Simulation summary

According to HSE06-D3//r2SCAN+rVV10, BuOH adsorbed on β-Si3N4(0001) with 6.0 F and 6.0 NH per nm² (coverage 0.67 per nm², intact) (remark: not checked against measurements) has an adsorption energy, negative when adsorption is favourable of -0.63 eV. At the PBEsol level, diffusion of the Ni vacancy in bulk CsCl-type NiAl (remark: not checked against measurements) shows a migration barrier E$_{m}$ of 2.64 eV. At the PBE0-D3(BJ)//ωB97X-D3(BJ) level, the formation of rearranged Rh(NH$_{2}$)(OAc)⁻ and neutral OAc by DEA to gaseous Rh(NH$_{2}$)(OAc)$_{2}$ (remark: not checked against measurements) shows a thermodynamic threshold energy at 0 K of 1.44 eV. At the ωB97M-V//ωB97X-D3(BJ) level, the gas-phase dissociative ionization e⁻ + nBuOH → CH3CH2CH2CHOH⁺ + H + 2 e⁻ (parent molecule: 1-butanol) shows a thermodynamic threshold energy at 0 K of 10.36 eV. According to HSE06-D3(BJ)//r2SCAN+rVV10 with a CCSD(T) cluster correction, the etch step (*O)3Si(OCH3) + HF(g) → (*O)2SiF(OCH3) + *OH (HF breaking the Si-O back bond) on α-cristobalite SiO2(101) with 4.9 single silanols per nm² (1.63 nm² cell) (remark: r2SCAN+rVV10 missed its lab check on barriers) has a ΔE‡ relative to the adsorbed reactants of 1.76 eV, a transition-state energy relative to the separated reactants of 1.10 eV and an activation energy of the reverse reaction of 0.71 eV. At the r2SCAN level, C on a lattice site neighboring an interstitial F atom in Si (charge +1, C1 but nearly Cs symmetry, local vibrational mode: the 4th highest of 4) shows an ω$_{harm}$ of 572 1/cm and a harmonic LVM frequency (defect carbon as ¹³C instead of ¹²C) of 556 1/cm. According to HSE06 on r2SCAN geometries, a Ga atom (bonded to 4 O; 3.07 Å from the defect) at interstitial H (charge -1; as a hydroxyl; nearest metals Ga at 2.4 Å, Zn at 2.5 Å, In at 2.6 Å, Zn at 2.7 Å and Ga at 3.1 Å) in In-Ga-Zn oxide (amorphous, 2:1:1 metal atomic ratio) (remark: such values missed their lab check; a learned potential made the glass; metals trap two of the electrons, and in HSE06 such forms are almost never as stable as charge +1; includes a lasting rearrangement of the glass) has a ⁷¹Ga quadrupole coupling C_Q (eQV_zz/h) of 17.8 MHz. According to harmonic transition-state theory on rev-vdW-DF2, the reaction CH* → C* + H* on Ni-terminated δ-Ni2Si(100) (axes b < a < c) (remark: this method missed its lab check on barriers) has a log10(k$_{1}$/s⁻¹), forward step, T = 200 °C of 2.7, a log10(k$_{1}$/s⁻¹), forward step, T = 300 °C of 4.7, a log10(k$_{1}$/s⁻¹), forward step, T = 400 °C of 6.0 and a 300 °C reverse rate constant per site at unit coverages, log10(k/s⁻¹) of 9.1.